DFT results

Task: estimate the r²SCAN result for PdCu₄Ag [F-43m].
Answer: single-crystal elastic constant C11 205 GPa, single-crystal elastic constant C12 120 GPa and single-crystal elastic constant C44 63.3 GPa